We ran r²SCAN on La$_{2}$YIr$_{4}$Ge$_{3}$ (space group P$\bar{4}$m2, No. 115) and found that its interband ε2 (3 eV) is 18 and its interband ε2 (5 eV) is 9.2. We ran r²SCAN on YIr$_{4}$Ge$_{6}$ (space group I$\bar{4}$2m, No. 121) and found that its interband ε2 (3 eV) is 16 and its interband ε2 (5 eV) is 12. When Ca$_{5}$AgAu$_{2}$ (space group I4/mcm, No. 140) is calculated with r²SCAN, the interband ε2 (0.5 eV) is 74, the interband ε2 (0.75 eV) is 47, the interband ε2 (1 eV) is 36, the interband ε2 (1.25 eV) is 27, the interband ε2 (1.5 eV) is 18 and the interband ε2 (2 eV) is 8.1. When MgHfIrPt (space group F$\bar{4}$3m, No. 216) is calculated with r²SCAN, the interband ε2 (3 eV) is 9.1 and the interband ε2 (5 eV) is 11. When CaLaRh$_{2}$In$_{4}$ (space group Amm2, No. 38) is calculated with r²SCAN, the interband ε2 (3 eV) is 15 and the interband ε2 (5 eV) is 7.7. We ran r²SCAN on Y2Pt4Ge3Si (space group P-4m2) and found that its interband ε2 (0.5 eV) is 46, its interband ε2 (0.75 eV) is 29, its interband ε2 (1 eV) is 25, its interband ε2 (1.25 eV) is 22, its interband ε2 (1.5 eV) is 15 and its interband ε2 (2 eV) is 12. We ran r²SCAN on NbRhIrZn (space group I$\bar{4}$m2, No. 119) and found that its interband ε2 (3 eV) is 32 and its interband ε2 (5 eV) is 11. When MgHfIrCu (space group F$\bar{4}$3m, No. 216) is calculated with r²SCAN, the interband ε2 (0.5 eV) is 42, the interband ε2 (0.75 eV) is 42, the interband ε2 (1 eV) is 37, the interband ε2 (1.25 eV) is 25, the interband ε2 (1.5 eV) is 12 and the interband ε2 (2 eV) is 9.4. We ran r²SCAN on PdAgZn$_{14}$ (space group P4/mmm, No. 123) and found that its interband ε2 (0.5 eV) is 80, its interband ε2 (0.75 eV) is 58, its interband ε2 (1 eV) is 50, its interband ε2 (1.25 eV) is 43, its interband ε2 (1.5 eV) is 34 and its interband ε2 (2 eV) is 19. We ran r²SCAN on Ca$_{8}$IrSn$_{2}$ (space group C2/m, No. 12) and found that its interband ε2 (0.5 eV) is 21, its interband ε2 (0.75 eV) is 19, its interband ε2 (1 eV) is 20, its interband ε2 (1.25 eV) is 18, its interband ε2 (1.5 eV) is 15 and its interband ε2 (2 eV) is 16. We ran r²SCAN on Ca$_{2}$Pt$_{2}$As (space group Immm, No. 71) and found that its interband ε2 (0.5 eV) is 10, its interband ε2 (0.75 eV) is 7.6, its interband ε2 (1 eV) is 7.0, its interband ε2 (1.25 eV) is 10, its interband ε2 (1.5 eV) is 17 and its interband ε2 (2 eV) is 14. When Hf$_{2}$ZrTi$_{3}$N$_{6}$ (space group C2/m, No. 12) is calculated with r²SCAN, the interband ε2 (3 eV) is 2.1 and the interband ε2 (5 eV) is 4.9. When Ag$_{4}$Zn$_{3}$Al$_{2}$ (space group P$\bar{1}$, No. 2) is calculated with r²SCAN, the interband ε2 (0.5 eV) is 56, the interband ε2 (0.75 eV) is 42, the interband ε2 (1 eV) is 32, the interband ε2 (1.25 eV) is 27, the interband ε2 (1.5 eV) is 27 and the interband ε2 (2 eV) is 26. We ran r²SCAN on SrLaGa$_{2}$ (space group P2$_{1}$/m, No. 11) and found that its interband ε2 (0.5 eV) is 38, its interband ε2 (0.75 eV) is 34, its interband ε2 (1 eV) is 22, its interband ε2 (1.25 eV) is 18, its interband ε2 (1.5 eV) is 19 and its interband ε2 (2 eV) is 16. When Mg$_{4}$RhPt$_{2}$ (space group R$\bar{3}$m, No. 166) is calculated with r²SCAN, the interband ε2 (0.5 eV) is 97, the interband ε2 (0.75 eV) is 68, the interband ε2 (1 eV) is 40, the interband ε2 (1.25 eV) is 26, the interband ε2 (1.5 eV) is 22 and the interband ε2 (2 eV) is 17. When Zr$_{6}$Zn$_{23}$As (space group Fm$\bar{3}$m, No. 225) is calculated with r²SCAN, the interband ε2 (0.5 eV) is 72, the interband ε2 (0.75 eV) is 52, the interband ε2 (1 eV) is 48, the interband ε2 (1.25 eV) is 30, the interband ε2 (1.5 eV) is 25 and the interband ε2 (2 eV) is 22. When CaY$_{2}$Ge$_{2}$ (space group P4/mbm, No. 127) is calculated with r²SCAN, the interband ε2 (3 eV) is 14 and the interband ε2 (5 eV) is 8.3. When CaCr2P2 (space group I4/mmm) is calculated with r²SCAN, the interband ε2 (3 eV) is 9.7 and the interband ε2 (5 eV) is 11. When Ir$_{6}$Al$_{2}$B (space group Fm$\bar{3}$m, No. 225) is calculated with r²SCAN, the interband ε2 (0.5 eV) is 43, the interband ε2 (0.75 eV) is 34, the interband ε2 (1 eV) is 29, the interband ε2 (1.25 eV) is 26, the interband ε2 (1.5 eV) is 20 and the interband ε2 (2 eV) is 15. When LaCoRuB2 (space group I-4m2) is calculated with r²SCAN, the interband ε2 (3 eV) is 12 and the interband ε2 (5 eV) is 7.3. When La$_{5}$Au$_{3}$ (space group P6$_{3}$/mcm, No. 193) is calculated with r²SCAN, the interband ε2 (3 eV) is 5.9 and the interband ε2 (5 eV) is 5.7. We ran r²SCAN on GdCu$_{2}$Si$_{2}$ (space group I4/mmm, No. 139) and found that its interband ε2 (0.5 eV) is 19, its interband ε2 (0.75 eV) is 20, its interband ε2 (1 eV) is 18, its interband ε2 (1.25 eV) is 21, its interband ε2 (1.5 eV) is 20 and its interband ε2 (2 eV) is 17. We ran r²SCAN on La$_{2}$Pd$_{3}$PtZn$_{4}$ (space group P$\bar{4}$m2, No. 115) and found that its interband ε2 (0.5 eV) is 99, its interband ε2 (0.75 eV) is 55, its interband ε2 (1 eV) is 39, its interband ε2 (1.25 eV) is 26, its interband ε2 (1.5 eV) is 19 and its interband ε2 (2 eV) is 13. When IrHgIn$_{3}$ (space group Pm$\bar{3}$m, No. 221) is calculated with r²SCAN, the interband ε2 (0.5 eV) is 0.15, the interband ε2 (0.75 eV) is 0.03, the interband ε2 (1 eV) is 0.84, the interband ε2 (1.25 eV) is 5.9, the interband ε2 (1.5 eV) is 7.2 and the interband ε2 (2 eV) is 13. We ran r²SCAN on Mn$_{2}$AlSi (space group I4/mmm, No. 139) and found that its interband ε2 (3 eV) is 16 and its interband ε2 (5 eV) is 7.7. When YCu$_{2}$AlGe (space group I4mm, No. 107) is calculated with r²SCAN, the interband ε2 (0.5 eV) is 15, the interband ε2 (0.75 eV) is 15, the interband ε2 (1 eV) is 26, the interband ε2 (1.25 eV) is 18, the interband ε2 (1.5 eV) is 15 and the interband ε2 (2 eV) is 13. We ran r²SCAN on Ba$_{2}$Mg$_{12}$Al$_{5}$ (space group R$\bar{3}$m, No. 166) and found that its interband ε2 (3 eV) is 7.8 and its interband ε2 (5 eV) is 1.8. When LaAuSn (space group P6$_{3}$mc, No. 186) is calculated with r²SCAN, the interband ε2 (0.5 eV) is 15, the interband ε2 (0.75 eV) is 9.9, the interband ε2 (1 eV) is 12, the interband ε2 (1.25 eV) is 25, the interband ε2 (1.5 eV) is 41 and the interband ε2 (2 eV) is 21. We ran r²SCAN on Sc$_{4}$SiC$_{2}$S (space group P$\bar{6}$m2, No. 187) and found that its interband ε2 (0.5 eV) is 0.00, its interband ε2 (0.75 eV) is 0.16, its interband ε2 (1 eV) is 1.6, its interband ε2 (1.25 eV) is 11, its interband ε2 (1.5 eV) is 16 and its interband ε2 (2 eV) is 14. When Ag$_{3}$Au$_{4}$Ga$_{4}$ (space group P$\bar{1}$, No. 2) is calculated with r²SCAN, the interband ε2 (0.5 eV) is 106, the interband ε2 (0.75 eV) is 79, the interband ε2 (1 eV) is 65, the interband ε2 (1.25 eV) is 42, the interband ε2 (1.5 eV) is 29 and the interband ε2 (2 eV) is 18. When ZrNiCu (space group Cmcm, No. 63) is calculated with r²SCAN, the interband ε2 (0.5 eV) is 50, the interband ε2 (0.75 eV) is 43, the interband ε2 (1 eV) is 36, the interband ε2 (1.25 eV) is 34, the interband ε2 (1.5 eV) is 26 and the interband ε2 (2 eV) is 19. When Mg8Ir2In (space group C2/m) is calculated with r²SCAN, the interband ε2 (3 eV) is 9.1 and the interband ε2 (5 eV) is 3.2.